MoBiF6 in R-3; DFT (PBEsol); ΔHf -2.26 eV per atom
Au₂Hf in I4/mmm; RPA@r2SCAN (remark: doubtful: it includes the strain energy of another functional's geometry); ΔHf -0.53 eV per atom